Compound, System, Method, Remark, Result
gaseous LaHEt2, name: diethylhydridolanthanum, ωB97M-V//ωB97X-D3(BJ), not checked against measurements, VIE 7.88 eV; adiabatic ionization potential with rearrangement of the cation 6.92 eV; vertical electron affinity 0.06 eV; adiabatic EA 0.31 eV; vertical photodetachment energy of the anion 0.51 eV
hydroxylated m-ZrO2(-111) with 4.5 × 10¹⁴ bridging OH/cm², "MoO2Cl2 adsorbed on a full inhibitor layer of ethanol (bound by EtOH + OH* → C2H5O* + H2O; 4.5 per nm²), less one molecule per cell,, 1.33 nm² cell", optB88-vdW//r²SCAN+rVV10, not checked against measurements; includes a rearrangement of the surface, molecular adsorption energy (negative if bound) -1.91 eV
clean (001) surface of C54-type TiSi2, "reaction Mo(cht)(CO)3 → C10H7MoO3* + H* (by C-H scission; Mo(cht)(CO)3 = tricarbonyl(cycloheptatriene)molybdenum), 1.57 nm² cell", RPBE//r²SCAN+rVV10, not checked against measurements; other bonds change too; the slab has a lower form, ΔE_rxn (separated reactants → adsorbed products) 0.51 eV
the reaction HCOOH* → COOH* + H* on Rh(111) precovered with 6.0 Cl per nm², 1.01 nm² cell, harmonic transition-state theory on RPBE//rev-vdW-DF2, any barrier to entering the layer is left out, "log10 of the probability of reaction per impinging gas molecule at 300 °C, provided the layer does not block it -11.4"
gas-phase EI fragmentation pathway MoO2FCl + e⁻ → MoO2Cl + F⁺ + 2e⁻, -, B2GP-PLYP-D3(BJ)//ωB97X-D3(BJ), not checked against measurements, thermochemical threshold E_th(0 K) 23.00 eV
second transition state in the aqueous cleavage of the Si-N bond of Si(NH2)2(OH)-NHSiH3 (a cluster model of silicon nitride) by acid hydrolysis with H3O⁺, "no further explicit waters, etchant at 1 mol/L, associative path; at this point: H transfer", ωB97M-V/SMD//B3LYP-D4, -, Si–N(leaving group) Wiberg bond index 0.50; intrinsic atomic orbital partial charge on the central silicon atom 1.83 e; net atomic charge of the leaving N from IAO population analysis -1.09 e
amorphous Ga-Zn oxide (Ga:Zn = 5:1), nearest metal to an H on metal at an O vacancy holding one H (charge +1), r²SCAN ΔSCF, not checked against measurements; a learned potential made the glass; some sites include a lasting rearrangement of the glass, 1σ scatter in ΔE_B(Ga 2p) over 6 sites where the atom is Ga 0.18 eV
the gas-phase reaction ZrMe(NMe2)3 → ZrMe(NMe2)2 + NMe2, -, a collision-limit estimate on ωB97M(2)//PBE0-D3(BJ), not checked against measurements, "log10(k∞,max/s⁻¹) at 200 °C -22.1; log10(k∞,max/s⁻¹) at 300 °C -14.7; log10(k∞,max/s⁻¹) at 400 °C -9.5"
additional O atom in a-Ta4N, mean over cells, r²SCAN on a learned potential's geometries, "a learned potential made the glass; too high, as those sites weren't relaxed in DFT", median energy of its other sites above the most stable 1.55 eV
an O vacancy holding one H in amorphous In-Ga oxide (In:Ga = 1:5), mean over sites, HISS, "a learned potential made the glass; not checked against measurements; some of its traps are shallow in r2SCAN, and may ionise in a larger cell", "(+/−) thermodynamic transition level below the conduction band edge -0.02 eV; energy separation E_C − E_T for the +1/-1 transition, each charge state having made any downhill hop -0.11 eV"
bare monoclinic HfO2(-111), "surface O atom (bonded to 3 Hf, and to Hf of the adsorbate; 0.2 Å below the adsorbate-free surface's top heavy atom) beside the adsorbed product of the step HfCl4 → HfCl3* + Cl*, coverage 0.76 per nm²", r²SCAN ΔSCF on r²SCAN+rVV10 geometries, "its lab check passed, but had no case like this; the product may have lower forms", "O 1s core-level binding energy (CLBE, from the surface's pre-adsorption vacuum level, aligned to one measured peak) 535.99 eV; XPS chemical shift of O 1s from the substrate component 0.50 eV; O 1s BE shift from the substrate line (initial-state part only) 0.46 eV; final-state (screening) contribution to the O 1s binding energy shift from the substrate line 0.04 eV"
H scission step SiHOC(CH3)(CHC(CH3)(O))* → SiOC(CH3)(CHC(CH3)(O))* + H* on the Si termination of CoSi2(111), -, optB88-vdW//rev-vdW-DF2, not checked against measurements, "surface reaction energy ΔE, each adsorbate in its own cell 0.33 eV"
(001)-oriented polar orthorhombic Hf0.5Zr0.5O2 (space group Pca2_1) between short-circuited (110)-oriented molybdenum electrodes, "8 cation planes thick, ordered alloy, bcc Mo strained to fit the film, abrupt single-domain model, polarization counted from cubic fluorite, with 1/6 O added for each outermost cation at its top interface, polarized away from the top interface", r²SCAN+rVV10, not checked against measurements, out-of-plane electric field E_film (negative if opposed to the polarization P) 0.4 MV/cm
bare Ir(111), "Ge atom (in GeH; bonded to H, and to 3 Ir of the surface) of reacted GeH4 (split into GeH (on Ir) and 3 × H (on Ir)), coverage 0.98 per nm²", r²SCAN ΔSCF on r²SCAN+rVV10 geometries, not checked against measurements; a 3p hole stands in for the 3d one; other products may be lower, "XPS chemical shift of Ge 3d5/2 vs. Ge bonded to 4 H in GeH4(g) (adsorbate-free surface work function added) -1.98 eV; Ge 3d5/2 BE shift due to initial-state effects, relative to Ge with bonds to 4 H in GeH4 vapor, with the adsorbate-free surface's WF added 1.73 eV; screening contribution to the Ge 3d5/2 binding energy shift with respect to Ge bound to 4 H in gaseous GeH4, with the work function of the adsorbate-free surface added -3.71 eV"
a-SiC:H with 42 at.% H (modeled as Si40C44H60), "reaction Si-Si + HF → Si-F + H-Si of one molecule with one Si-Si bond, at one 2.48 Å bond picked as typical, with the attacked Si bonded to 3 C and 1 Si, and the leaving Si to 3 C and 1 Si at angles of 99°, 107° and 110° to the bond", PBE0-D3(BJ) on r²SCAN+rVV10 geometries, not checked against measurements; the glass is a bond-switching model, energy of the pre-reaction complex relative to the gas-phase molecule and the bare glass -0.32 eV
CCHCHC/W(110), -, rev-vdW-DF2, -, sum of net atomic Bader charges over the adsorbate -1.97 e; work function change upon adsorption at one adsorbate per 1.14 nm² -0.25 eV; wavenumber of the stiffest harmonic adsorbate mode 3036 cm⁻¹